At the r2SCAN level, V8Sn in I4/mmm shows a formation energy from the elements of -0.03 eV atom⁻¹.